Y-doped polar orthorhombic HfO2 (Pca2₁) with Y on 12.5% of cation sites, compensating vacancies on 3.12% of O sites, and the dopants filling adjacent cation planes normal to b in turn, Hf28Y4O62 supercell, zero stress
functional: r2SCAN+rVV10
average transverse effective charge Z*_T of Y: 3.96 e
average transverse effective charge Z*_T of Hf: 5.12 e
average transverse effective charge Z*_T of O: -2.57 e

cation–anion codoped Pca2₁ Hf0.5Zr0.5O2 (Y on 12.5% of cation sites, F on 6.25% of anion sites), fully relaxed Hf14Zr14Y4O60F4 supercell, one special quasi-random structure
functional: r2SCAN+rVV10
average transverse effective charge Z*_T of Y: 3.98 e
average transverse effective charge Z*_T of Hf: 5.16 e
average transverse effective charge Z*_T of Zr: 5.26 e
average transverse effective charge Z*_T of O: -2.59 e
average transverse effective charge Z*_T of F: -1.54 e